Calculated properties

formula & case & theory & remark & result \\
\hline
As DB (AsGaIn back-bonded) near Al$_2$O$_3$/In$_{0.5}$Ga$_{0.5}$As(001) with As termination & 1.3 Å into the In0.5Ga0.5As from interface 1, the upper As-terminated (001) face of In0.5Ga0.5As against Al2O3, total charge 0, reaction: As-H + H′2 → As-H′ + HH′ & r2SCAN+rVV10 & one path at one site in one model; not checked against measurements & forward energy barrier 2.14 eV; reverse energy barrier 1.68 eV; total-energy change from initial to final state 0.46 eV \\
a regular Al-O bond near the interface of Al2O3 on Ga-terminated GaAs(001) & 1.2 Å into the amorphous Al2O3 from interface 1, the upper cation-terminated (001) face of GaAs against Al2O3, total charge 0, reaction: Al-O + HF → Al-F + H-O & HSE06 & one path at one site in one model; the bonds that change differ from those named; may include a change elsewhere in the stack; the start is hardly a minimum; not checked against measurements & forward energy barrier 0.02 eV; total-energy change from initial to final state -1.55 eV \\
a Si dangling bond (backed by three O) near the interface of SiO2 on Si0.75Ge0.25(001) strained to Si & 3.6 Å into the amorphous SiO2 from interface 2, total charge +1, reaction: Si-H + H on an anion → bare Si + H2 & HSE06 & one path at one site in one model; this method missed its lab check & forward energy barrier 0.75 eV; reverse energy barrier 0.34 eV; total-energy change from initial to final state 0.42 eV \\
Si dangling bond with threefold C back-bonding near the nitrided SiO$_2$/4H-SiC interfaces on the polar c-plane faces & 0.7 Å into the 4H-SiC from interface 1, the Si face, (0001), of 4H-SiC against nitrided SiO2, total charge +1, reaction: Si-H + H in a bond of the channel → bare Si + H2 & HSE06 & one path at one site in one model; the bonds that change differ from those named; this method missed its lab check & forward energy barrier 0.64 eV; reverse energy barrier 1.11 eV; total-energy change from initial to final state -0.47 eV \\